DFT results

transition-state theory on ωB97M-V//r²SCAN+rVV10 gives the reaction acetone → C3H6O(CH3)* (in which the surface's Si-C bond parts, with what it took from the surface in brackets) on amorphous SiO2 with a methylated surface, used as a model of SiOCH, having 2.8 Si-CH3 and 1.4 OH per square nanometer (1.45 nm² surface unit cell, gas-phase pressure of 10 Pa) (remark: r2SCAN+rVV10 missed its lab check on sticking probabilities; one patch of a glass that a learned potential made; the slab may have a lower form; with estimated vibrations) a decadic logarithm of the rate coefficient in s⁻¹ for reaction out of the adsorbed state at 250 °C of -18.3.
transition-state theory on HSE06-D3(BJ)//r²SCAN+rVV10 predicts that the reaction Mo(MeCp)(CO)2(NO) → MoC8H7NO3* (in which the surface's Si-Si bond parts; Mo(MeCp)(CO)2(NO) = dicarbonyl(methylcyclopentadienyl)(nitrosyl)molybdenum) on H-capped silicon (100)-(2×1) surface, one H on each atom of the dimers (1.18 nm² surface unit cell, gas-phase pressure of 10 Pa) (remark: r2SCAN+rVV10 missed its lab check on sticking probabilities; a higher saddle may lie on the way; with estimated vibrations) has a decadic logarithm of the rate coefficient in s⁻¹ for reaction out of the adsorbed state at 250 °C of -13.2.
transition-state theory on rev-vdW-DF2//r²SCAN+rVV10 gives the reaction SiMe3(NMe2) → SiMe3* + NMe2* (SiMe3(NMe2) = (dimethylamino)trimethylsilane) on Ru(0001)-(1×1)-H with H in fcc sites (1.01 nm² surface unit cell, gas-phase pressure of 10 Pa) (remark: this method missed its lab check on sticking probabilities; another reaction may be faster; with estimated vibrations) a decadic logarithm of the rate coefficient in s⁻¹ for reaction out of the adsorbed state at 250 °C of -9.9.
transition-state theory on rev-vdW-DF2//r²SCAN+rVV10 gives the reaction O-H* + Hf(NMe2)4 → O-Hf(NMe2)3* + HNMe2 (Hf(NMe2)4 = tetrakis(dimethylamido)hafnium) at a full inhibitor layer of aniline (bound by aniline + OH* → C6H6N* + H2O; 4.5 per nm²) on amorphous Al2O3 with 7.2 OH/nm² (1.11 nm² surface unit cell, gas-phase pressure of 10 Pa) (remark: not checked against measurements; from a constrained structure, not a true saddle; one patch of a glass that a learned potential made; the slab has a lower form; with estimated vibrations) a decadic logarithm of the rate coefficient in s⁻¹ for reaction out of the adsorbed state at 250 °C of -90.4.
transition-state theory on rev-vdW-DF2//r²SCAN+rVV10 predicts that the reaction O-[C5H13O2Si]* + Hf(NMe2)4 → O-Hf(NMe2)3* + [C5H13O2Si]NMe2 (Hf(NMe2)4 = tetrakis(dimethylamido)hafnium) at a full inhibitor layer of trimethoxy(propyl)silane (bound by Si(nPr)(OMe)3 + H* → SiC5H13O2* + CH4O; 2.0 per nm²) on amorphous WO3 with 4.1 OH/nm² (model of the native oxide on W) (1.46 nm² surface unit cell, gas-phase pressure of 10 Pa) (remark: not checked against measurements; from a constrained structure, not a true saddle; its electronic state is in doubt; one patch of a glass that a learned potential made; with estimated vibrations) has a decadic logarithm of the rate coefficient in s⁻¹ for reaction out of the adsorbed state at 250 °C of -9.0.
transition-state theory on optB88-vdW//r²SCAN+rVV10 gives the reaction Ru(tmm)(CO)3 → Ru(tmm)(CO)2* + CO* (Ru(tmm)(CO)3 = tricarbonyl(trimethylenemethane)ruthenium) at a full inhibitor layer of aniline (bound by aniline → C6H6N* + ½ H2; 5.4 per nm²), less one molecule per cell, on bare Cu(111) (1.48 nm² cell, gas at 10 Pa) (remark: not checked against measurements; a surface atom is drawn up, over an unknown barrier; from a constrained structure, not a true saddle; with estimated vibrations) a decadic logarithm of the rate coefficient in s⁻¹ for reaction out of the adsorbed state at 250 °C of -15.4.
transition-state theory on rev-vdW-DF2//r²SCAN+rVV10 predicts that the reaction [C5H7O2]* + Ru(EtCp)2 → EtCp* + [C5H7O2]Ru(EtCp)* (Ru(EtCp)2 = bis(ethylcyclopentadienyl)ruthenium) at a full inhibitor layer of acetylacetone (enol) (bound by Hacac + OH* → C5H7O2* + H2O; 3.1 per nm²) on amorphous Ta2O5 with 4.7 OH/nm² (1.27 nm² surface unit cell, gas-phase pressure of 10 Pa) (remark: not checked against measurements; a higher saddle may lie on the way; crowded by its periodic images; from a constrained structure, not a true saddle; one patch of a glass that a learned potential made; the constraint may raise the top; the slab has a lower form; with estimated vibrations) has a decadic logarithm of the rate coefficient in s⁻¹ for reaction out of the adsorbed state at 250 °C of -30.2.
transition-state theory on rev-vdW-DF2//r²SCAN+rVV10 predicts that the reaction [CH3O3S]* + HfCl4 → Cl* + [CH3O3S]HfCl3 at a full inhibitor layer of methanesulfonic acid (bound by MeSO3H + NH2* → CH3SO3* + NH3; 3.4 per nm²), less one molecule per cell, on a-Si3N4 with 4.3 NH2/nm² and 4.3 NH/nm² (1.16 nm² surface unit cell, gas-phase pressure of 10 Pa) (remark: not checked against measurements; its edge-sharing tetrahedra may be unusually reactive; one patch of a glass that a learned potential made; the slab has a lower form; with estimated vibrations) has a decadic logarithm of the rate coefficient in s⁻¹ for reaction out of the adsorbed state at 250 °C of -7.3.
transition-state theory on rev-vdW-DF2//r²SCAN+rVV10 predicts that the reaction [C2H5O]* + HfI4 → I* + [C2H5O]HfI3 at a full inhibitor layer of ethanol (bound by EtOH → C2H5O* + ½ H2; 6.7 per nm²), less one molecule per cell, on bare W(110) surface (1.48 nm² surface unit cell, gas-phase pressure of 10 Pa) (remark: not checked against measurements; a lower path may exist; from a constrained structure, not a true saddle; the reference layer relaxed to a lower form; the top may be a constrained point on the way into the layer; with estimated vibrations) has a decadic logarithm of the rate coefficient in s⁻¹ for reaction out of the adsorbed state at 250 °C of -5.9.
transition-state theory on optB88-vdW//r²SCAN+rVV10 gives the reaction Mo(C6H6)2 → Mo(C6H6)* + C6H6* on bare Co(0001) surface (0.84 nm² surface unit cell, gas-phase pressure of 10 Pa) (remark: r2SCAN+rVV10 missed its lab check on sticking probabilities; a higher saddle may lie on the way; crowded by its periodic images; the adsorbed molecule has a nearly broken bond; the saddle covers only part of the step; with estimated vibrations) a decadic logarithm of the rate coefficient in s⁻¹ for reaction out of the adsorbed state at 250 °C of 3.8.
transition-state theory on rev-vdW-DF2//r²SCAN+rVV10 predicts that the reaction [C6H5N]H* + Hf(NMe2)4 → [C6H5N]Hf(NMe2)3* + HNMe2 (Hf(NMe2)4 = tetrakis(dimethylamido)hafnium) at a full inhibitor layer of aniline (bound by aniline + OH* → C6H6N* + H2O; 2.7 per nm²), less one molecule per cell, on amorphous TiO2 with 4.1 OH/nm² (1.46 nm² surface unit cell, gas-phase pressure of 10 Pa) (remark: not checked against measurements; one patch of a glass that a learned potential made; with estimated vibrations) has a decadic logarithm of the rate coefficient in s⁻¹ for reaction out of the adsorbed state at 250 °C of -1.5.
transition-state theory on rev-vdW-DF2//r²SCAN+rVV10 gives the reaction O-H* + HfCp2Cl2 → O-Hf(C5H5)Cl2* + CpH (HfCp2Cl2 = dichlorobis(cyclopentadienyl)hafnium) at a full inhibitor layer of aniline (bound by aniline + OH* → C6H6N* + H2O; 4.2 per nm²) on amorphous HfO2 with 6.7 OH per nm² (1.19 nm² cell, gas at 10 Pa) (remark: not checked against measurements; from a constrained structure, not a true saddle; one patch of a glass that a learned potential made; with estimated vibrations) a decadic logarithm of the rate coefficient in s⁻¹ for reaction out of the adsorbed state at 250 °C of -43.5.
transition-state theory on rev-vdW-DF2//r²SCAN+rVV10 gives the reaction Mo(NtBu)2(NMe2)2 → Mo(NtBu)2(NMe2)* + NMe2* (Mo(NtBu)2(NMe2)2 = bis(tert-butylimido)bis(dimethylamido)molybdenum) at a full inhibitor layer of butanal (bound by butanal → C4H7O* + ½ H2; 5.6 per nm²), less one molecule per cell, on clean TiN (100) facet (1.78 nm² surface unit cell, gas-phase pressure of 10 Pa) (remark: not checked against measurements; an unconfirmed saddle; with estimated vibrations) a decadic logarithm of the rate coefficient in s⁻¹ for reaction out of the adsorbed state at 250 °C of -14.8.
transition-state theory on optB88-vdW//r²SCAN+rVV10 predicts that the reaction HfCl4 → HfCl3* + Cl* at a full inhibitor layer of ethanol (bound by EtOH → C2H5O* + ½ H2; 5.9 per nm²) on bare Mo(110) (1.54 nm² cell, gas at 10 Pa) (remark: not checked against measurements; a higher saddle may lie on the way; from a constrained structure, not a true saddle; includes a rearrangement of the surface; the inhibitors move aside, over an unknown barrier; the top may be a constrained point on the way into the layer; with estimated vibrations) has a decadic logarithm of the rate coefficient in s⁻¹ for reaction out of the adsorbed state at 250 °C of 2.0.